First-principles data

Calculations on YHfNi2Al4 (Amm2) with r2SCAN yield a single-crystal elastic constant C44 of 76.7 GPa, a single-crystal elastic constant C55 of 84.1 GPa and a single-crystal elastic constant C66 of 127 GPa.

With r2SCAN, we obtain for Ba$_2$GeO$_2$S$_2$ (P2$_1$/m, monoclinic) a single-crystal elastic constant C46 of 2.3 GPa.

With r2SCAN, we obtain for GaCuPd$_2$ (I4/mmm, tetragonal) a single-crystal elastic constant C11 of 237 GPa, a single-crystal elastic constant C12 of 139 GPa, a single-crystal elastic constant C13 of 155 GPa, a single-crystal elastic constant C33 of 205 GPa, a single-crystal elastic constant C44 of 86.5 GPa and a single-crystal elastic constant C66 of 75.4 GPa.

Calculations on Li2MnSiO4 (Pmn21) with r²SCAN+U yield a single-crystal elastic constant C44 of 37.3 GPa, a single-crystal elastic constant C55 of 50.8 GPa and a single-crystal elastic constant C66 of 50.2 GPa.

With r2SCAN, we obtain for IrAuSe$_2$ (R$\bar{3}$m, rhombohedral) a single-crystal elastic constant C11 of 144 GPa, a single-crystal elastic constant C12 of 58.9 GPa, a single-crystal elastic constant C13 of 80.8 GPa, a single-crystal elastic constant C33 of 283 GPa, a single-crystal elastic constant C44 of 14.0 GPa and a single-crystal elastic constant C14 of -1.2 GPa.

Calculations on Pb2VOF6 (C2/c) with r²SCAN+U yield a single-crystal elastic constant C11 of 64.9 GPa, a single-crystal elastic constant C12 of 47.8 GPa, a single-crystal elastic constant C13 of 37.7 GPa, a single-crystal elastic constant C22 of 84.7 GPa, a single-crystal elastic constant C23 of 40.8 GPa and a single-crystal elastic constant C33 of 80.8 GPa.

Calculations on Ni4As3Se5 (R3) with r2SCAN yield a single-crystal elastic constant C15 of 2.0 GPa.

Calculations on AlAu$_2$NiO$_6$ (C2/c, monoclinic) with r²SCAN+U yield a single-crystal elastic constant C11 of 355 GPa, a single-crystal elastic constant C12 of 127 GPa, a single-crystal elastic constant C13 of 144 GPa, a single-crystal elastic constant C22 of 346 GPa, a single-crystal elastic constant C23 of 68.3 GPa and a single-crystal elastic constant C33 of 208 GPa.

With r2SCAN, we obtain for Sr2InSi2 (Cmmm) a single-crystal elastic constant C44 of 30.9 GPa, a single-crystal elastic constant C55 of 44.2 GPa and a single-crystal elastic constant C66 of 30.1 GPa.

With r²SCAN+U, we obtain for W$_2$Mn$_2$Ca$_3$O$_{12}$ (P1, triclinic) a single-crystal elastic constant C24 of -2.9 GPa, a single-crystal elastic constant C25 of 1.6 GPa, a single-crystal elastic constant C26 of -29.7 GPa, a single-crystal elastic constant C34 of -2.8 GPa, a single-crystal elastic constant C35 of -3.6 GPa and a single-crystal elastic constant C36 of 1.2 GPa.

Calculations on Ti$_2$CP (P6$_3$/mmc, hexagonal) with r2SCAN yield a single-crystal elastic constant C11 of 307 GPa, a single-crystal elastic constant C12 of 111 GPa, a single-crystal elastic constant C13 of 138 GPa, a single-crystal elastic constant C33 of 377 GPa and a single-crystal elastic constant C44 of 178 GPa.

Calculations on TaYCa$_2$O$_6$ (Pc, monoclinic) with r2SCAN yield a single-crystal elastic constant C46 of 2.1 GPa.

With r2SCAN, we obtain for Hf$_2$AsPS$_2$ (Imm2, orthorhombic) a single-crystal elastic constant C44 of 69.7 GPa, a single-crystal elastic constant C55 of 60.3 GPa and a single-crystal elastic constant C66 of 91.9 GPa.

Calculations on C$_{14}$H$_8$CdN$_4$O$_4$ (P2$_1$/c, monoclinic) with r²SCAN+rVV10 yield a single-crystal elastic constant C11 of 30.0 GPa, a single-crystal elastic constant C12 of 38.8 GPa, a single-crystal elastic constant C13 of 35.0 GPa, a single-crystal elastic constant C22 of 109 GPa, a single-crystal elastic constant C23 of 40.0 GPa and a single-crystal elastic constant C33 of 77.0 GPa.

With r2SCAN, we obtain for RuTaB (Pbam, orthorhombic) a single-crystal elastic constant C11 of 508 GPa, a single-crystal elastic constant C12 of 144 GPa, a single-crystal elastic constant C13 of 275 GPa, a single-crystal elastic constant C22 of 500 GPa, a single-crystal elastic constant C23 of 281 GPa and a single-crystal elastic constant C33 of 347 GPa.

Calculations on IrSnS$_3$ (P2$_1$/m, monoclinic) with r²SCAN+rVV10 yield a single-crystal elastic constant C11 of 126 GPa, a single-crystal elastic constant C12 of 41.3 GPa, a single-crystal elastic constant C13 of 22.5 GPa, a single-crystal elastic constant C22 of 171 GPa, a single-crystal elastic constant C23 of 25.1 GPa and a single-crystal elastic constant C33 of 48.1 GPa.